Crystal & Symmetry & Functional & Volume [Å³ per atom] \\
\hline
ordered Mg$_{0.25}$Cd$_{0.5}$Zn$_{0.25}$Te & Cm & MACE-MPA-0+D3(BJ) (machine-learned potential) & 32.9 \\